Calculated properties

Calculations on *CH2NH → *CHNH + *H over Ru(10-11) with rev-vdW-DF2 (remark: not checked against measurements) yield a ΔrE for separately adsorbed species of -0.53 eV.
With optB88-vdW//rev-vdW-DF2, we obtain for *BH2Br → *BH2 + *Br over Mo(321) (remark: not checked against measurements) a ΔrE for separately adsorbed species of -1.50 eV.